triclinic Cr₄Al₁₁ [P1̄, No. 2], neutral chromium vacancy defect, 2i site at (0.28, 0.85, 0.6), Cr-rich conditions by r²SCAN -> defect formation enthalpy ΔHf 1.22 eV
L21 Co₂VAl, neutral cobalt vacancy defect, cobalt chemical potential at its upper limit by r²SCAN -> defect formation enthalpy ΔHf 1.99 eV
Fe2VGa [Fm-3m], neutral Fe vacancy, Fe-rich by r²SCAN -> defect formation enthalpy ΔHf 1.08 eV
orthorhombic Lu₂TiO₅ [Pnma, No. 62], neutral oxygen vacancy defect, O-rich chemical potential, lattice site 4c, frac. coords. [0.26, 0.25, 0.39] by r²SCAN -> defect formation enthalpy ΔHf 5.82 eV
orthorhombic ZrSe₅ [Cmcm, No. 63], neutral selenium vacancy defect, Wyckoff position 8f (0, 0.44, 0.65), in the Se-rich limit by r2SCAN+rVV10 (remark: Another defect let the crystal relax to a form that is 6 meV per atom lower, so the crystal is unstable at 0 K, and these numbers are for the undistorted form) -> defect formation enthalpy ΔHf 1.09 eV
rhombohedral Co₃Ge₂ [R3̄m, No. 166], neutral cobalt vacancy defect, cobalt chemical potential at its upper limit by r²SCAN -> defect formation enthalpy ΔHf 0.86 eV
tetragonal MgCdGe₂P₄ [I4̄, No. 82], neutral cadmium vacancy defect, cadmium chemical potential at its upper limit by r²SCAN -> defect formation enthalpy ΔHf 3.28 eV
rhombohedral Zr₂Te₃ [R3̄, No. 148], neutral tellurium vacancy defect, tellurium chemical potential at its upper limit by r2SCAN+rVV10 -> defect formation enthalpy ΔHf 4.01 eV
SrNiP2O7 [P21/c], neutral Ni vacancy, Ni-rich by r2SCAN+U -> defect formation enthalpy ΔHf 5.96 eV
Zn2(AsO4)(OH) [P-1], neutral O vacancy, site 2i at 0.24 0.53 0.64, O-rich by r²SCAN -> defect formation enthalpy ΔHf 2.62 eV
monoclinic NbAs₂ [C2/m, No. 12], neutral arsenic vacancy defect, 4i site at (0.14, 0, 0.53), As-rich conditions by r²SCAN -> defect formation enthalpy ΔHf 2.75 eV
tetragonal Ba₂CaAg₂ [P4/mbm, No. 127], neutral calcium vacancy defect, calcium chemical potential at its upper limit by r²SCAN -> defect formation enthalpy ΔHf 0.59 eV
triclinic Ba₂YMoO₆ [P1̄, No. 2], neutral barium vacancy defect, barium chemical potential at its upper limit by r2SCAN+U -> defect formation enthalpy ΔHf 4.92 eV
Heusler Co₂MnSi [Fm3̄m, No. 225], neutral manganese vacancy defect, manganese chemical potential at its upper limit by r²SCAN (remark: ends as Co on Mn's site beside a vacancy of Co) -> defect formation enthalpy ΔHf 2.09 eV
triclinic Sr₃Si₂B₆O₁₆ [P1̄, No. 2], neutral boron vacancy defect, 2i site at (0.47, 0.31, 0.96), B-rich conditions by r²SCAN -> defect formation enthalpy ΔHf 9.11 eV
Ba3GeO5 [I4/mcm], neutral O vacancy, site 16l at 0.13 0.63 0.34, O-rich by r²SCAN -> defect formation enthalpy ΔHf 4.19 eV
monoclinic BaP₂O₆ [P2₁/c, No. 14], neutral phosphorus vacancy defect, Wyckoff position 4e at (0.21, 0.7, 0.58), P-rich limit by r²SCAN -> defect formation enthalpy ΔHf 10.32 eV
triclinic Ge₈Se₇S [P1̄, No. 2], neutral germanium vacancy defect, 2i site at (0.09, 0.22, 0.12), Ge-rich conditions by r2SCAN+rVV10 -> defect formation enthalpy ΔHf 1.27 eV
CuPt-ordered Ga₂AsP [R3m, No. 160], neutral gallium vacancy defect, 3a site (0, 0, 0), Ga-rich conditions by r²SCAN -> defect formation enthalpy ΔHf 3.89 eV
rhombohedral Mg₃TeO₆ [R3̄, No. 148], neutral magnesium vacancy defect, magnesium chemical potential at its upper limit by r²SCAN -> defect formation enthalpy ΔHf 9.93 eV
monoclinic ScAl₇N₈ [Cm, No. 8], neutral aluminum vacancy defect, Wyckoff position 4b (0.34, 0.25, 0.17), in the Al-rich limit by r²SCAN -> defect formation enthalpy ΔHf 9.32 eV
tetragonal Pd₈Al₂₁ [I4₁/a, No. 88], neutral palladium vacancy defect, Wyckoff position 16f (0.1, 0.46, 0.67), in the Pd-rich limit by r²SCAN -> defect formation enthalpy ΔHf 3.00 eV
L12 Mn3Ge [Pm-3m], neutral Ge vacancy, Ge-rich by r²SCAN (remark: ends as Mn on Ge's site beside a vacancy of Mn) -> defect formation enthalpy ΔHf 2.14 eV
wurtz-stannite Ag₂CdSiS₄, neutral sulfur vacancy defect, 2a site (0, 0.68, 0.31), S-rich conditions by r²SCAN -> defect formation enthalpy ΔHf 2.30 eV
orthorhombic Ta₂Pt₃S₈ [Pbam, No. 55], neutral sulfur vacancy defect, Wyckoff site 4h, x = 0.07, y = 0.37, z = 0.5, sulfur-rich growth by r²SCAN -> defect formation enthalpy ΔHf 2.33 eV
tetragonal SrAg₂F₈ [I422, No. 97], neutral fluorine vacancy defect, fluorine chemical potential at its upper limit by r²SCAN -> defect formation enthalpy ΔHf 2.17 eV
Y3CuSnS7 [P63], neutral Sn vacancy, Sn-rich by r²SCAN -> defect formation enthalpy ΔHf 3.36 eV
tetragonal Cr₅Ge₃ [I4/mcm, No. 140], neutral germanium vacancy defect, 4a site (0, 0, 0.25), Ge-rich conditions by r²SCAN -> defect formation enthalpy ΔHf -0.29 eV
orthorhombic Ba₃CrO₆ [Cmc2₁, No. 36], neutral oxygen vacancy defect, Wyckoff position 8b (0.16, 0.0, 0.26), in the O-rich limit by r²SCAN -> defect formation enthalpy ΔHf 1.96 eV
monoclinic Ba₅Si₈O₂₁ [C2/c, No. 15], neutral silicon vacancy defect, Wyckoff position 8f (0.19, 0.06, 0.6), in the Si-rich limit by r²SCAN -> defect formation enthalpy ΔHf 12.19 eV
orthorhombic InAl₄Sb₅ [Imm2, No. 44], neutral indium vacancy defect, indium chemical potential at its upper limit by r2SCAN+rVV10 -> defect formation enthalpy ΔHf 2.82 eV
orthorhombic La₄FeSb₂S₁₀ [Pbcm, No. 57], neutral lanthanum vacancy defect, Wyckoff 4d, x = 0.19, y = 0.62, z = 0.25, lanthanum-rich growth conditions by r²SCAN -> defect formation enthalpy ΔHf 5.61 eV